Simulation summary

Mo on the Al site at the Σ11 (113)[11̄0] symmetric tilt grain boundary in L1_2 Al₃Sc, Al-site substitution at the site of greatest compression, GB area per solute 1.11 nm² | r2SCAN (remark: not checked against measurements) | segregation energy E_seg (zero: solute substituting in bulk Al₃Sc, negative: bound) 0.16 eV
Co substituting for Al at the coincidence interface of Al3Sc(111) with two sheets of graphene, one solute atom per 0.87 nm², matched at 3:16 surface cells, rotated by 30°, graphene strained by 1.8% and 1.8% | RPBE+D4 (remark: not checked against measurements; an idealized interface, with no sites tried inside the graphene) | E_seg,min (from a substitutional site in bulk Al₃Sc, negative if bound) 0.48 eV
Al₃Sc(111)/SiO₂(0001) coincidence interface (α-quartz, O-terminated), Ru on Al site, substitution at the most open Al site, coverage one solute per 0.87 nm², 3 and 4 surface cells matched, relative rotation 30°, SiO₂ strained 1.7% and 1.7% | r2SCAN (remark: not checked against measurements; an idealized interface, with no sites tried inside the SiO2; the partner has distorted; a lower structure may exist) | segregation energy E_seg (zero: solute substituting in bulk Al₃Sc, negative: bound) 0.60 eV
Cu substituting for Sc at the coincidence interface of Al3Sc(111) with Ta-terminated WC-type TaN(0001), one solute atom per 0.87 nm², matched at 1:4 surface cells, rotated by 0°, TaN strained by -1.6% and -1.6% | RPBE (remark: not checked against measurements; an idealized interface, with no sites tried inside the TaN) | E_seg,min (from a substitutional site in bulk Al₃Sc, negative if bound) -0.46 eV
Ti substituting for Sc at the coincidence interface of Al3Sc(111) with Ti(0001), area per solute 0.87 nm², surface cell ratio 1:4, relative rotation 0°, residual Ti strain -1.6% / -1.6% | PBEsol (remark: not checked against measurements; an idealized interface, with no sites tried inside the Ti) | E_seg,min (from a substitutional site in bulk Al₃Sc, negative if bound) -0.31 eV
W_Al substitutional defect at the coincidence-site interface of Al₃Sc(111) and TiN(111), the latter N-terminated, 1 solute per 0.87 nm², 1:4 surface unit cell match, twist angle 0°, TiN strain -3.4% and -3.4% | r2SCAN (remark: not checked against measurements; an idealized interface, with no sites tried inside the TiN; a lower, rearranged form isn't counted) | E_seg,min (from a substitutional site in bulk Al₃Sc, negative if bound) -0.12 eV